r²SCAN with HSE06 band edges run on rhombohedral LaAlO₃, ruthenium interstitial defect (remark: a lower state may be missing) finished: ZPL energy for hole capture by the 0 charge state = 2.89 eV, relaxation energy for hole capture in charge state 0 = 0.88 eV, mean phonon energy ħω for hole capture at q = 0 = 73 meV, Huang–Rhys factor S (lower bound, hole capture, q = 0) = 12.1, classical nonradiative hole-trapping barrier (defect charge 0 before capture) = 1.15 eV, luminescence band width at 300 K for capture of a hole by the defect with charge 0 = 0.63 eV
HSE06 on r²SCAN geometries run on amorphous In-Ga-O with In:Ga = 1:1, Ga atom (bonded to 4 O; 3.04 Å from the defect) at an O vacancy (charge 0; the missing O was bonded to 3 In and 1 Ga; nearest metals In at 1.7 Å, Ga at 1.8 Å, In at 2.2 Å, In at 2.6 Å and Ga at 3.0 Å) (remark: such values missed their lab check; a learned potential made the glass; the sign means little, as η is near 1) finished: ⁷¹Ga NMR quadrupolar coupling parameter C_Q = -25.9 MHz
r²SCAN-D4//rev-vdW-DF2 run on solid Zr(C13H14)(OMe)(Me) (C13H14 has SMILES CC(C)(c1ccc[cH-]1)c1ccc[cH-]1), molecular crystal, SG P21/c, 4 f.u./primitive cell (remark: the same calculation in rev-vdW-DF2 missed its lab check on differences between like compounds) finished: molar enthalpy of sublimation at T = 298 K = 92.2 kJ mol⁻¹
harmonic transition-state theory on optB88-vdW//rev-vdW-DF2 run on step in which adsorbed Hf(NH)Cl₂ and adsorbed H react to give adsorbed Hf(NH)Cl and adsorbed HCl on Hf/N-terminated HfN(100) (remark: the same calculation in rev-vdW-DF2 missed its lab check on barriers; the path's real top is probably higher; a lower minimum lies just before the saddle; only an estimate, as no saddle converged; a reactant or product has no intact minimum) finished: 200 °C forward rate constant per site at unit coverages, log10(k/s⁻¹) = -18.0, 300 °C forward rate constant per site at unit coverages, log10(k/s⁻¹) = -12.5, 400 °C forward rate constant per site at unit coverages, log10(k/s⁻¹) = -8.6
ωB97M-V/C-PCM//B3LYP-D4 run on aqueous cleavage of the Si-O bond of Si(OH)3-OAs(OH)2 (a cluster model of arsenic-doped oxide) by HF2⁻ with NH4⁺, with 3 extra water molecules treated explicitly, 1 mol L⁻¹ preassembled etchant, via an associative pathway (remark: this method missed its lab check; in ωB97M-V/SMD it lies below a neighboring minimum, so is no barrier from that side) finished: TS3 free energy vs. free reactants (Si-O bond rupture, 25 °C) = 35.5 kJ mol⁻¹
HISS run on interstitial H near the interface of SiO2 on the polar faces of Al0.25Ga0.75N, 3.4 Å into the Al0.25Ga0.75N from interface 1, the metal face, (0001), of Al0.25Ga0.75N against SiO2, bonded to 1 N at charge +1, bonded to 2 Al + 1 Ga at charge -1, Fermi level at the VBM of Al0.25Ga0.75N, against H2 molecules (remark: one site in one model; its depth differs with its charge; not checked against measurements) finished: formation energy of the defect with charge q = +1 = -1.24 eV, formation energy of the defect with charge q = -1 = 5.25 eV
ωB97X-D3(BJ) run on BBr₃ + (CH₃)₂NNH₂ → BBr₂NHN(CH₃)₂ + HBr (gas-phase protonolysis) finished: internuclear separation of the reacting B–Br bond in the first reactant = 1.89 Å, Mayer bond order (MBO) of the reactive B–Br bond in the first reactant = 1.38, q(B) (Hirshfeld, reactant 1) = 0.09 e, length of the hydrogen–nitrogen bond that reacts in the second reactant = 1.01 Å, Mayer's bond order for the reacting hydrogen-nitrogen bond in the second-listed reactant = 0.99
HSE06 ΔSCF on r²SCAN geometries run on amorphous In-Ga-Zn oxide (In:Ga:Zn = 2:3:1), O atom (of a hydroxyl; neighbours Zn at 2.23 Å (which has 5 O), Ga at 2.32 Å (5 O), In at 2.39 Å (6 O), In at 2.45 Å (6 O); H at 0.971 Å; 0.97 Å from the defect) at an O vacancy holding two H (charge +2; as one H on metal and a hydroxyl; the missing O was bonded to 1 In and 2 Ga; nearest metals Ga at 1.9 Å, In at 2.1 Å, Ga at 2.5 Å, In at 3.1 Å and Ga at 3.5 Å) (remark: a learned potential made the glass; without the cell's charged background, about 0.2 eV higher per unit of positive charge) finished: oxygen 1s core-level binding energy minus its mean value in the film without defects = 1.34 eV
r²SCAN run on amorphous In-Zn-O with In:Zn = 1:5, In atom (bonded to 5 O; 3.32 Å from the defect) at an O vacancy (charge 0; the missing O was bonded to 4 Zn; nearest metals Zn at 1.6 Å, Zn at 1.8 Å, Zn at 1.8 Å, Zn at 2.2 Å and Zn at 2.7 Å) (remark: not checked against measurements; a learned potential made the glass; it may ionize in a larger cell; with the core hole its sign may differ) finished: initial-state In 1s binding energy relative to the average for indium in the defect-free film = 0.20 eV, defect-induced initial-state shift in the In 1s binding energy of the same atom = 0.01 eV
r²SCAN run on zinc-blende GaAs (space group F-43m), Mo on Ga's site, net spin 1 μB at charge 0 and 0 μB at charge -1 (remark: the spin is unsure; one charge would lose its carrier to a band) finished: mass-weighted structural difference ΔQ = (Σ mi ΔR_i²)^½ between charge states 0 and -1 = 1.01 amu^½ Å, maximum ionic displacement between the 0 and -1 charge states = 0.04 Å
RPBE ΔSCF on r²SCAN+rVV10 geometries run on Mo(110), with half a layer of O in threefold hollows (2×1), N atom (bonded to 2 C and Ti, and to Mo of the surface; one of 2 alike) of intact adsorbed Ti(NMe2)4, coverage 0.89 per nm² (remark: its lab check passed, but had no case like this; at best metastable, as a reacted form is lower) finished: N 1s BE (vs. EF, one-point calibration to experiment) = 397.86 eV
rev-vdW-DF2 run on Nb(110) (clean surface), ordered monolayer of the phosphonic acid C18H39O3P (R-PO(OH)2 → RPO3H* + ½ H2, R = octadecyl), 4.34 molecules/nm², 1 per cell (remark: not checked against measurements) finished: reaction energy per molecule relative to the uncoated surface and gas-phase molecules (negative = favorable) = -4.48 eV, grafting energy per unit area from the vapour onto the ungrafted surface (negative = favourable) = -19.5 eV/nm², substrate work function before coating = 4.68 eV
rev-vdW-DF2//r²SCAN+rVV10 run on β-Si₃N₄(0001) with mixed NH₂ (6.0 per nm²) and NH (6.0 per nm²) termination, reaction N-H* + Sb(NMe2)3 → N-Sb(NMe2)2* + HNMe2 (first ligand exchange), 1.50 nm² supercell (remark: not checked against measurements; includes a rearrangement after desorption) finished: E_des of the gaseous product = -0.37 eV
GGA-PBEsol run on aminated m-HfO₂(001) carrying 3.8 μ2-NH₂ and 3.8 μ2-OH per nm², band of the Hf-Cl stretch of Cl bonded to Hf (the higher in wavenumber of 2 such; one mode per cell) at the reacting site after the step N-H* + HfCl4 → N-HfCl3* + HCl, 1.1 nm² surface cell (remark: the product may have lower forms) finished: average interatomic distance in the bonds that stretch = 2.340 Å
rev-vdW-DF2//r²SCAN+rVV10 run on CF2 adsorbed on 4H-SiC(000-1), with one H on each top C atom, coverage 1.02 per nm², reacted: CHF2 (with H from the surface, on C) (remark: not checked against measurements; other products may be lower) finished: reactive adsorption energy from the gas (negative if exothermic) = -2.64 eV
r²SCAN run on amorphous Ga-Zn-O with Ga:Zn = 1:1, Zn atom (bonded to 3 O and 1 H; to 4 O without the defect; 1.95 Å from the defect) at an O vacancy holding two H (charge +2; as one H on metal and a hydroxyl; the missing O was bonded to 2 Ga and 1 Zn; nearest metals Ga at 1.8 Å, Zn at 2.2 Å, Ga at 2.9 Å, Zn at 3.1 Å and Ga at 3.2 Å) (remark: not checked against measurements; a learned potential made the glass; without the cell's charged background, about 0.2 eV higher per unit of positive charge; with the core hole its sign may differ) finished: initial-state Zn 1s binding energy relative to the average for zinc in the defect-free film = 0.92 eV, defect-induced initial-state shift in the Zn 1s binding energy of the same atom = 0.74 eV
rev-vdW-DF2 run on O₃ adsorbed on Cu(100) bearing a half-monolayer c(2×2) Cl adlayer in fourfold hollow sites, non-dissociative adsorption, θ = 0.99 nm⁻² (remark: not checked against measurements; at best metastable, as a reacted form is lower in r2SCAN+rVV10; a bond of the surface opens) finished: energy of adsorption, negative when adsorption is favorable = -0.54 eV
r²SCAN + transition-state theory run on interstitial H in amorphous InGaZnO4 of low density (5.24 g/cm³), 168-atom sample no. 5 (remark: a learned potential made the glass; the activation energy is too high, to judge by measurements) finished: base-10 logarithm of the defect diffusivity in cm²/s at 100 °C, Fermi energy at the conduction band edge, with trapping at charge -1 = -14.7, base-10 logarithm of the defect diffusivity in cm²/s at 200 °C, Fermi energy at the conduction band edge, with trapping at charge -1 = -11.9, base-10 logarithm of the defect diffusivity in cm²/s at 300 °C, Fermi energy at the conduction band edge, with trapping at charge -1 = -10.2, base-10 logarithm of the defect diffusivity in cm²/s at 400 °C, Fermi energy at the conduction band edge, with trapping at charge -1 = -9.0
HSE06-D3(BJ)//r²SCAN+rVV10 run on bare diamond(100) with symmetric dimers (2×1), etch step XeF2(g) → F (on 1 C) + XeF (on 1 C) (XeF2 breaking its Xe-F bond), cell area 1.01 nm² (remark: not checked against measurements; r2SCAN+rVV10's magnetism here may be an artefact) finished: E_act (adsorbed reactants → TS) = 0.27 eV, ΔETS vs. isolated reactants = -0.05 eV, ΔE‡_rev = 2.76 eV, overall reaction barrier, taken as the greatest climb from any state to one after it = 0.27 eV
PBEsol on HSE06 geometries run on Si/Si₀.₇₅Ge₀.₂₅(001) pseudomorphic heterostructure, interstitial H (charge -1; 1.9 Å into the Si from the interface; nearest its centre are H at 0.0 Å, Si at 1.7 Å and Si at 2.5 Å) in a stack (remark: atoms' shifts narrowly missed their lab check; one small model of the interface) finished: defect-induced Si 2p BE shift in the initial-state approximation (one atom, 1.7 Å from the defect center) = -0.40 eV, change in Si 2p binding energy on introducing the defect (initial-state model, 3-atom average at 2.5 Å from the defect centre) = -0.30 eV, change in Si 2p binding energy on introducing the defect (initial-state model, 3-atom average at 2.6 Å from the defect centre) = -0.40 eV, change in Si 2p binding energy on introducing the defect (initial-state model, 3-atom average at 2.9 Å from the defect centre) = -0.24 eV, defect-induced Si 2p BE shift in the initial-state approximation (one atom, 4.2 Å from the defect center) = -0.48 eV, change in Si 2p binding energy on introducing the defect (initial-state model, 5-atom average at 4.4 Å from the defect centre) = -0.22 eV
rev-vdW-DF2 run on CH2CHC adsorbed on Al/Cu-terminated η2-CuAl(001) (axes b < c < a) finished: closest C(ads)–Al(surf) contact = 1.92 Å, closest C(ads)–Cu(surf) contact = 2.06 Å, longest carbon-carbon bond length in the adsorbate = 1.51 Å, max. C-H bond length (adsorbate) = 1.11 Å
RPBE//rev-vdW-DF2 run on O* on Si-terminated Mo₃Si(110) pre-covered with 17.7 O nm⁻², supercell area of 1.35 nm² (remark: the same calculation in rev-vdW-DF2 missed its lab check on clean surfaces; the surface itself rearranges; the layer rearranges into a lower form than its reference; the layer has a lower arrangement that the search missed; may include a further rebuilding of the surface) finished: E_form using H₂O gas and H₂ gas as references = -0.14 eV, adsorption energy difference from the bare surface (positive if weaker) = 0.12 eV
HSE run on cubic Y₂O₃ (space group Ia-3), vacancy–hydrogen defect pair (v_Y–Hᵢ), charge -1, spin 1/2, on the Y site with 6 O at a mean 2.28 Å, about C1 symmetry, nucleus: O with 4 Y at 2.28 to 2.35 Å, 2.81 Å from the atom with the most spin (remark: this charge is never the stable one; the sign means little, as η is near 1) finished: oxygen-17 quadrupole coupling constant (QCC) = 1.01 MHz, η = 0.90
r²SCAN ΔSCF on r²SCAN+rVV10 geometries run on hydroxylated hexagonal La2O3(0001), with 10.0 OH per nm², O atom (bonded to C, and to La of the surface; accepting an H bond from O) of intact adsorbed acetylacetone (enol), coverage 0.83 per nm² (remark: not checked against measurements; one of several forms of this termination; the surface is metastable, as it has a lower form; at best metastable, as a reacted form is lower; a bond of the surface opens) finished: initial-state part of the O 1s shift (relative to O bonded to C in gaseous Hacac) = -1.47 eV
RPBE on r²SCAN geometries run on OsAl (space group Pm-3m), Zn in solid solution, chemical-potential range limited by precipitation of the pure elements or by vacancies forming spontaneously, without other compounds as competing phases (remark: the same calculation in r2SCAN missed its lab check; this route is in doubt) finished: equilibrium Ea for Os-vacancy-assisted diffusion from the ground-state site, Os-rich = 3.88 eV, equilibrium activation energy for diffusion by the Al vacancy mechanism, relative to its most stable site (Os-rich limit) = 6.06 eV, equilibrium activation energy for diffusion by the Os vacancy mechanism, relative to its most stable site (Al-rich limit) = 3.15 eV, equilibrium Ea for Al-vacancy-assisted diffusion from the ground-state site, Al-rich = 8.23 eV
LAK on r²SCAN geometries run on amorphous In-Ga-O with In:Ga = 2:1, O atom (bonded to 3 In and 1 Ga; 3.21 Å from the defect) at an O vacancy (charge 0; the missing O was bonded to 2 In and 1 Ga; nearest metals Ga at 1.5 Å, In at 1.9 Å, In at 2.4 Å, In at 3.2 Å and Ga at 3.3 Å) (remark: such values missed their lab check; a learned potential made the glass) finished: nuclear quadrupole coupling constant C_Q of ¹⁷O = -1.50 MHz
HSE run on alpha-Al₂O₃ (space group R-3c), magnesium–zirconium defect pair (Mg_Al–Zr_Al), ground-state structure at each charge state q (remark: the supercell may bias an open shell's anisotropy; not checked against measurements) finished: (+1/0) charge transition level above the VBM at -1.5% hydrostatic volume change = 0.363 eV, (+1/0) charge transition level above the VBM at +1.5% hydrostatic volume change = 0.413 eV, thermodynamic transition level ε(+1/0) relative to the valence band maximum under -2% biaxial strain in the (001) plane = 0.244 eV, thermodynamic transition level ε(+1/0) relative to the valence band maximum under +2% biaxial strain in the (001) plane = 0.334 eV, CTL (+1/0) from the valence band edge at -1% strain, [100] uniaxial loading, most favourable orientation = 0.360 eV, CTL (+1/0) from the valence band edge at +1% strain, [100] uniaxial loading, most favourable orientation = 0.384 eV
r²SCAN run on amorphous In-Ga-Zn-O (In:Ga:Zn = 2:1:2), O atom (bonded to 2 In and 1 Zn; 3.21 Å from the defect) at an O vacancy (charge 0; the missing O was bonded to 2 In and 1 Ga; nearest metals In at 1.5 Å, In at 2.0 Å, Ga at 2.1 Å, Ga at 3.2 Å and Zn at 3.4 Å) (remark: not checked against measurements; a learned potential made the glass; with the core hole its sign may differ) finished: initial-state O 1s binding energy relative to the average for oxygen in the defect-free film = -0.14 eV, defect-induced initial-state shift in the O 1s binding energy of the same atom = -0.43 eV
rev-vdW-DF2 run on a 2-atom Zn cluster on a free monolayer of MoS2, with one top S in 16 missing, lowest form found, unreacted with the surface (remark: the same calculation in r2SCAN+rVV10 missed its lab check; a cluster changed between flat and heaped in this method; the flat form isn't level) finished: excess energy per atom relative to the bulk metal = 0.44 eV, per-atom atomization energy of the supported cluster, to free atoms and the bare surface = 0.67 eV
r²SCAN run on wurtzite CdSe (P63mc) with Br on 1.39% of the Se sites (2.4×10²⁰ cm⁻³), periodic array of neutral dopants, at the undoped r2SCAN+rVV10 lattice, no spin-orbit coupling (remark: not checked against measurements) finished: EF relative to the CB edge (undoped host, rigid bands, equal number of added electrons) = 0.813 eV, Fermi-level DOS of the undoped crystal in the rigid-band approximation (RBA) at the same electron density n = 6.7e+20 per eV per cm³
r²SCAN run on Ru-site Zr in amorphous Ru₅₀Zr₅₀, averaged over sites (remark: not checked against measurements; a learned potential made the glass; only 1 site gave a value; sites were chosen for an easy hop of the host's atom) finished: barrier to jump into a neighbouring Ru vacancy = 1.05 eV
CCSD(T)//ωB97X-D3(BJ) run on gas-phase ion-pair formation e⁻ + InMe3(OMe2) → InMe2(OMe2)⁺ + CH3⁻ + e⁻ (remark: not checked against measurements) finished: 0 K thermochemical threshold energy = 7.81 eV